DFT results

α-cristobalite SiO₂(101) surface with 4.9 single silanol groups/nm², reaction O-GaMe2* + N2O → O-GaMe(OMe)* + N2 (oxidant's insertion; following O-H* + GaMe3 → O-GaMe2* + CH4; the grafted Ga is bonded to one O and one OH of the surface), slab area 1.63 nm² per cell by transition-state theory on HSE06-D3(BJ)//r2SCAN+rVV10 with a ωB97M-V cluster correction (remark: not checked against measurements) → log10 of the first-order rate constant in s⁻¹ for barrier crossing from the adsorbed state at 300 °C -6.3, log10 of the first-order rate constant in s⁻¹ for barrier crossing from the adsorbed state at 400 °C -3.5